First-principles data

Crystal & Case & Method & Remark & Surface-normal component of the infrared intensity per cell [km/mol] \\
\hline
amorphous SiO$_2$ with a surface OH density of 4.1 nm⁻² & band of the rock of CH3 bonded to C (mixed with the rock of CH2 bonded to C and O; the highest in wavenumber of 3 such; one mode per cell) at the reacting site after the step O-H* + SiMe3(OEt) → O-SiMe2(OEt)* + CH4, 1.5 nm² supercell & DFT (PBEsol) & not checked against measurements; one small patch, and a learned potential made the glass; the product may have lower forms & 17 \\